Simulation summary

With PBEsol on r2SCAN+rVV10 geometries, we obtain for a zero-bias junction of w-Al0.67Sc0.33N(0001) with Si-terminated CoSi2(111) on both sides (8 cation planes thick, ordered alloy with zigzag chains of the rarer cation, fluorite-type CoSi2 strained to fit the film, abrupt single-domain model, polarized from bottom to top, with one N moved from the film's outermost layer into the electrode at the top interface, one per 83 Å², neutral cell) (remark: not checked against measurements; an electrode reconstructed) an E(N moved into electrode) − E(N on its original site) of 4.00 eV.
Calculations on a short-circuited metal-insulator-metal stack (metal: Mo(110), insulator: wurtzite AlN(0001)) (8 cation planes thick, bcc Mo strained to fit the film, abrupt single-domain model, polarized from bottom to top, with one N moved from the film's outermost layer into the electrode at the bottom interface, one per 42 Å², neutral cell) with RPBE on r2SCAN+rVV10 geometries (remark: not checked against measurements; includes the electrode's rearranging) yield an E(N moved into electrode) − E(N on its original site) of 2.96 eV.